Rb2Sm2ZrSe6 in C2/m by HSE06 (remark: 4f levels left out) => calculated Eg^dir 2.63 eV
La3TeI7 in P3m1 by r²SCAN+rVV10 => formation energy from the elements -1.69 eV atom⁻¹
hexagonal close-packed europium by r²SCAN => ε′(633 nm) -1.6, optical dielectric constant (imaginary part, 633 nm) 14
LiBeSb in P63mc by r²SCAN => G 50.6 GPa, Young's modulus E 118 GPa, Poisson's ratio (μ) 0.16, density 4.50 g/cc, incompressibility K 58.1 GPa, A^U 0.04
Ag2RuLa8C in P-1 by r²SCAN => volume per atom 30.8 A^3/atom
Ni2Ca3Ge8 in Cmmm by r²SCAN => formation energy from the elements -0.40 eV atom⁻¹
Sn3Na4S8 in C2/c by r²SCAN => bulk elastic modulus 31 GPa
Pt4TiMg3 in P4/mmm by r²SCAN => DOS(EF) (with SOC) 0.42 per eV per atom, SOC-corrected cohesive energy 4.70 eV atom⁻¹
SrY2PdO6 in P21/c by r²SCAN => hole effective mass along a 1.7 m_e, b-axis hole mass mh,b 3.8 m_e, hole effective mass perpendicular to the ab plane 11 m_e
Sr2NF in R-3m by r²SCAN => calculated energy band gap 1.94 eV
UK2Br6 in P-31m by r²SCAN+rVV10 => volume per atom 38.6 A^3/atom
PuIn2NaBr6 in R3 by r²SCAN+rVV10 => nearest-neighbour bond length d(Pu–Br) 2.85 Å, nearest-neighbour bond length d(Na–Br) 2.87 Å, nearest-neighbour bond length d(In–Br) 3.31 Å
AgV2P3O12 in R-3c by r²SCAN+U => effective mass of electrons 23.00 m_e
MgAcH5 in Cmcm by r²SCAN => distance to the convex hull 5 meV per atom, cohesive energy 2.91 eV atom⁻¹, density 5.63 g/cc, formation energy with SOC -0.492 eV atom⁻¹
ZnMg16La2 in R3m by r²SCAN => bulk elastic modulus 41 GPa
Sn2Pt3Ca in P6/mmm by r²SCAN => ρλ product along the least favorable axis 21.0 ×10⁻¹⁶ Ω m²